{"formula": "Sc7Zr2", "sg": "No. 63", "xc": "DFT (r2SCAN)", "principal component of the electric field gradient at the zirconium site [×10²¹ V/m²]": 4.55, "Zr-site field-gradient asymmetry parameter": 0.13, "absolute value of the nuclear quadrupole coupling constant of zirconium [MHz]": 19.4, "highest-frequency Zr NQR line [MHz]": 5.79}